First-principles data

According to r2SCAN+rVV10, Cs2LiGdAt6 [Fm-3m] has a ΔH_f of -1.41 eV/atom.